At the r²SCAN level, Co₂BeSi in P2₁ (remark: the magnetic order is undecided) shows a net magnetization of 0.25 Bohr magnetons per atom.